First-principles data

Compound	Case	Functional	Remark	Shift of the vacuum level from the unmodified surface, relative to the potential deep in the slab [eV]
β-Si<sub>3</sub>N<sub>4</sub>(0001) with 6.0 OH and 6.0 NH per nm², after Cl-for-OH exchange at 0.7 per nm²	1.50 nm² slab cell	r²SCAN+rVV10	the starting surface has a lower form	-0.05
clean p(2×2)-reconstructed Si(100) surface with asymmetric (buckled) dimers after uptake of 8.5 F atoms/nm²	1.18 nm² slab cell	RPBE//r²SCAN+rVV10	a rebuilt layer, which a real surface needn't reach; r2SCAN+rVV10 missed its lab check on level shifts	1.19
F-substituted α-cristobalite SiO<sub>2</sub>(101) (4.9 F/nm² before substitution, 0.6 O/nm² removed, 2 F added per O removed)	1.63 nm² slab cell	r²SCAN+rVV10	-	0.04
restructured clean m-HfO<sub>2</sub>(001) after adsorption of 5.7 HBr molecules per nm²	1.05 nm² slab cell	HSE06//r²SCAN+rVV10	a rebuilt layer, which a real surface needn't reach	0.03
AlN(0001) with every outermost Al singly capped (NH<sub>2</sub>:NH<sub>3</sub> = 3:1), following NH<sub>2</sub> → Cl ligand exchange at 3.0 nm⁻²	1.00 nm² slab cell	rev-vdW-DF2//r²SCAN+rVV10	the polar slab has an unscreened field	0.92
OH-covered bixbyite-type In<sub>2</sub>O<sub>3</sub>(111) with 3.4 nm⁻² bridge-bonded OH, after one-for-one Br-for-OH exchange of 0.6 OH nm⁻²	1.78 nm² slab cell	r²SCAN+rVV10	-	0.37
a rearranged form of amorphous Al2O3 with F, after replacing 5.4 O per nm² by 2 F each	1.11 nm² cell	HSE06//r²SCAN+rVV10	a rebuilt layer, which a real surface needn't reach; one patch of a glass that a learned potential made	-0.19
pristine monoclinic ZrO<sub>2</sub>(-111) slab after adding 3.0 HCl per nm² as adsorbate	1.33 nm² slab cell	RPBE//r²SCAN+rVV10	-	0.59